DFT results

## P42/nmc-phase ZrO2 whose cation sites are 6.25% Nd and whose O sites are 1.56% vacant, the vacancies compensating the dopant, εxx = εyy = +2% referred to the polar phase's (111) plane, this phase's own lowest-energy orientation, one SQS realization, Zr30Nd2O63
r2SCAN+rVV10 results
remark: the tetragonal cell is distorted, and is tetragonal only on average
average Z*_Born(Nd): 4.12 e
average Z*_Born(Zr): 5.36 e
average Z*_Born(O): -2.68 e